tetragonal La2IrRh3Ga4 (space group P-4m2, tetragonal), neutral gallium monovacancy (VGa) (next to 1 Ga, 2 Ir and 2 Rh), 30-atom supercell, elemental reference states
functional: GGA-PBEsol
remark: doubtful
defect formation energy: 2.49 eV